First-principles data

We ran DFT-r2SCAN on BeRh2Ge (space group Fm-3m) and found that its signed distance to the hull of all other phases (positive above) is 52 meV atom⁻¹ and its electronic density of states at the Fermi level N(EF) is 0.28 per eV per atom.
When Sn2PbRh3 (space group P-62m) is calculated with DFT-r2SCAN, the net magnetic moment μ is 0.00 μB/atom.
We ran r²SCAN+rVV10 on BiTe2Br4 (space group P-1) and found that its hole effective mass in the heaviest direction is 6.99 m0, its splitting between the top two valence bands at the VBM is 0.18 eV, its minimum interband spacing to the next-higher band over near-edge electron states is 0.99 eV, its minimum splitting between the top two valence bands near the VBM is 0.01 eV, its heaviest directional mass among electrons and holes is 21.12 m0 and its max(m*_DOS,e, m*_DOS,h) is 6.84 m0.
When GaThN (space group P4/nmm) is calculated with r²SCAN+rVV10, the ΔHf is -1.20 eV atom⁻¹.
We ran Boltzmann equation in PET-OMat, on a structure that the potential relaxed and DFT didn't on barium zirconium borate (space group R-3) (temperature: 300) and found that its mean lattice thermal conductivity κL at 300 K (BTE, machine learning potential) is 1.80 W/(m K), its highest principal lattice thermal conductivity at 300 K from the Peierls–Boltzmann equation with a machine-learned force field is 2.00 W/(m K), its lattice thermal conductivity along the least conductive direction at 300 K (BTE, machine-learned potential) is 1.41 W/(m K), its anisotropy factor κ_lat(max)/κ_lat(min) at T = 300 K from the BTE with MLIP force constants is 1.42, its average lattice thermal conductivity without isotope scattering at 300 K from the Boltzmann transport equation with a machine-learned interatomic potential is 1.83 W/(m K) and its mean relative phonon linewidth at 300 K (BTE, machine-learning potential) is 5.4 %.
We ran DFT-r2SCAN on Pd3NaH4 (space group Cmmm) and found that its atomic volume is 9.2 Å³ per atom.
We ran DFT-PBEsol on ScCuSe2 (space group P3m1) and found that its net magnetic moment μ is 0.00 μB/atom.
When lead bromochloride (space group P3m1) is calculated with DFT-HSE06, the theoretical VBM–CBM gap is 3.47 eV.
We ran DFT-r2SCAN on AlY2Si3 (space group Imm2) and found that its crystal density is 4.08 g cm⁻³, its E_coh is 4.90 eV atom⁻¹ and its electronic density of states at the Fermi level N(EF) is 0.481 per eV per atom.
We ran self-consistent phonons (a learned potential corrected by r²SCAN, on DFT's structure as the potential relaxed it when warm) on HgLa2O2S2 (space group P42/nmc) and found that its equilibrium volume at 300 K (SCPH, r2SCAN-corrected MLIP) is 21.02 Å³ per atom and its σ^A (300 K, SCPH, r²SCAN-corrected ML potential) is 0.26.
We ran HSE06 with spin-orbit coupling on HgCsSb (space group P63/mmc) and found that its bandgap calculated using HSE06 with SOC is 0.38 eV.
We ran DFT-PBE on ThTc2Al3 (space group P6/mmm) and found that its atomic volume is 18.1 Å³ per atom.
When Cs3H3S2 (space group C2) is calculated with DFT-r2SCAN, the ΔHf is -0.74 eV atom⁻¹.
When LiYC (space group Cmcm) is calculated with DFT-r2SCAN, the ΔHf is 0.02 eV atom⁻¹.
We ran phonons alone in r²SCAN, at 300 K on ordered Sr0.5Ca0.5PdH2 (space group P4/mmm) and found that its electron λ_mfp (300 K, r2SCAN) is 14.5 nm.
When yttrium pentaphosphate (space group C2/c) is calculated with DFT-r2SCAN, the crystal density is 3.02 g cm⁻³, the signed distance to the hull of all other phases (positive above) is -22 meV atom⁻¹ and the E_coh is 5.58 eV atom⁻¹.